DFT results

| Compound | Space group | System | Theory | Result |
|---|---|---|---|---|
| Ca5Pd2 | P-1 | - | r2SCAN+rVV10+SOC | DOS within ~0.4 eV of E_F 0.571 states/eV per atom |
| Zr₃Ta₄C₇ | #12 | substitutional Hf on the Zr site (Hf_Zr) (site 1 of 2), 1/9 substitution | hybrid DFT (HSE06) | DOS within ~0.4 eV of E_F 0.210 states/eV per atom |
| SrMg₂Zn₉ | #12 | neutral Zn vacancy defect (v_Zn) (site 1 of 3), supercell size: 36 atoms | DFT-PBEsol | DOS within ~0.4 eV of E_F 0.273 states/eV per atom |
| Y₂PtGa₈ | #123 | - | DFT-PBEsol | DOS within ~0.4 eV of E_F 0.338 states/eV per atom |
| D019 MoCo₃ | - | substitutional Cu on the Mo site (Cu_Mo), 25% Cu doping | DFT (LDA) | DOS within ~0.4 eV of E_F 1.235 states/eV per atom; spin polarization ratio near the Fermi energy -20.39 %; total spin magnetic moment of the cell 7.49 μ_B; max. atomic spin moment m_s 0.994 μ_B |
| Au₅AgGa₂ | #140 | substitutional Pd on the Ag site (Pd_Ag), 1/4 substitution | DFT-PBEsol | DOS within ~0.4 eV of E_F 0.256 states/eV per atom |
| SrCd₂Ge₂ | #139 | - | DFT-PBEsol | DOS within ~0.4 eV of E_F 0.366 states/eV per atom |
| TaV₄Ni | #65 | - | DFT (r2SCAN) | DOS within ~0.4 eV of E_F 1.129 states/eV per atom |
| TaMoN | P4/nmm | - | WC | DOS within ~0.4 eV of E_F 0.280 states/eV per atom |
| Ta₂NbGa₂ | #127 | substitutional Ti on the Ta site (Ti_Ta), 1/12 substitution | hybrid DFT (HSE06) | DOS within ~0.4 eV of E_F 0.308 states/eV per atom |
| YMnGe | #62 | - | r2SCAN+rVV10 | DOS within ~0.4 eV of E_F 0.619 states/eV per atom; max. atomic spin moment m_s 3.931 μ_B |
| InGa₃N₂As₂ | #35 | substitutional Sn on the In site (Sn_In), 1/4 substitution | DFT-PBEsol | DOS within ~0.4 eV of E_F 0.125 states/eV per atom |
| ZrTiNi₂Ge₄ | #99 | substitutional Bi on the Ge site (Bi_Ge) (site 1 of 3), 1/16 substitution | hybrid DFT (HSE06) | DOS within ~0.4 eV of E_F 0.484 states/eV per atom |
| Fe₆InGe | #123 | - | DFT-PBEsol | DOS within ~0.4 eV of E_F 0.695 states/eV per atom; spin polarization ratio near the Fermi energy -52.61 %; max. atomic spin moment m_s 2.399 μ_B |
| NiAg₃Al | #8 | - | DFT-PBEsol | DOS within ~0.4 eV of E_F 0.692 states/eV per atom |
| La3FeAl3Si2 | P31m | - | BEEF-vdW | DOS within ~0.4 eV of E_F 0.594 states/eV per atom |
| SrRhPF | P4/nmm | - | DFT (LDA) | DOS within ~0.4 eV of E_F 0.446 states/eV per atom |
| Pt₈Cu | #139 | neutral H interstitial (Hᵢ), supercell size: 27 atoms | hybrid DFT (HSE06) | DOS within ~0.4 eV of E_F 0.748 states/eV per atom |
| Ba₂IrGaN | #123 | - | DFT (r2SCAN) | DOS within ~0.4 eV of E_F 0.581 states/eV per atom |
| Ta4NbMo2C7 | Cm | Cr substituting for Mo (site 1 of 2), 1 in 6 | r2SCAN+rVV10 | DOS within ~0.4 eV of E_F 0.358 states/eV per atom; spin polarization ratio near the Fermi energy 3.05 %; total spin magnetic moment of the cell 2.516 μ_B; max. atomic spin moment m_s 2.352 μ_B |
| La₂Rh₄CuSn₃ | #115 | - | DFT-PBEsol | DOS within ~0.4 eV of E_F 0.599 states/eV per atom |
| TaW3MoN5 | P3m1 | neutral O interstitial, 40-atom cell | TM | DOS within ~0.4 eV of E_F 0.436 states/eV per atom |
| Y8BTe4Se3 | R-3m | S substituting for Te (site 1 of 2), 1 in 8 | DFT (r2SCAN) | DOS within ~0.4 eV of E_F 0.344 states/eV per atom |
| Fe₃Al₄ | #12 | neutral C interstitial (Cᵢ), supercell size: 42 atoms | DFT (r2SCAN) | DOS within ~0.4 eV of E_F 0.405 states/eV per atom; spin polarization ratio near the Fermi energy -32.03 %; total spin magnetic moment of the cell 33.9 μ_B; max. atomic spin moment m_s 2.335 μ_B |